First-principles data

| Crystal | Case | Functional | Remark | Isotropic ¹¹⁵In hyperfine coupling [MHz] | Principal ¹¹⁵In hyperfine value (smallest in size) [MHz] | Principal ¹¹⁵In hyperfine value (middle in size) [MHz] | Principal ¹¹⁵In hyperfine value (largest in size) [MHz] |
|---|---|---|---|---|---|---|---|
| am-InGaZnO₄ | In atom (neighbours O at 2.10, 2.13, 2.16, 2.17 and 2.47 Å; nearest metal Ga at 2.96 Å; 2.15 Å from the defect) with the most spin in its sphere at an O vacancy with one H 2.9 Å away (charge 0; as H on metal; the missing O was bonded to 3 In and 1 Ga; the metals nearest to the vacant site are In at 1.8 Å, In at 2.2 Å, Ga at 2.2 Å, In at 3.4 Å and In at 3.6 Å) | LAK on r2SCAN geometries | not checked against measurements; a learned potential made the glass; it may ionize in a larger cell; the isotropic part lacks core polarization; this form is never the stable one in HSE06 | 1823 | 1764 | 1770 | 1934 |